Calculated properties

La4Zn3Bi8 (I-42m), (101) surface / RPBE / energy of oxygen adsorption with the revised Perdew–Burke–Ernzerhof (RPBE) functional: -0.89 eV
ZrCl₃ (C2/m) / r²SCAN+rVV10 / mass density: 3.23 g cm⁻³ / energy above the convex hull of competing phases: 4 meV atom⁻¹ / cohesive energy: 4.59 eV atom⁻¹ [lab value: ZrCl3 (hexagonal): density 3 g/cm³]
PrNi₃Sb₂ (C2/m) / DFT (r2SCAN) / mass density: 8.57 g cm⁻³ / energy above the convex hull of competing phases: 29 meV atom⁻¹ / N(EF): 0.61 per eV per atom
Ag₃Hf₂F₁₄ (P1̄) / DFT (r2SCAN) / net magnetic moment μ: 0.00 μB/atom
monoclinic Li₂MnO₃ / DFT (r2SCAN) / mass density: 3.95 g cm⁻³ / energy above the convex hull of competing phases: -83 meV atom⁻¹ / cohesive energy: 4.74 eV atom⁻¹ [lab value: density 3.9 g/cm³ (monoclinic)]
PrAsO₃ (P2₁/c) / r²SCAN+rVV10 / enthalpy of formation: -2.60 eV atom⁻¹
V₄GaN₂ (Cmcm) / DFT (r2SCAN) / shear modulus G: 109 GPa / Young modulus: 278 GPa
Al2CS (I-42d), Pt on Al's site / r²SCAN, against HSE06's band edges / donor ionization energy ΔED from the conduction band edge: 0.27 eV / depth ΔE of the deepest defect level from the closer of Ec and Ev: 0.27 eV / photon energy ħω_max at the maximum of the defect emission band: 1.79 eV / defect capture barrier Eb (classical): 1.73 eV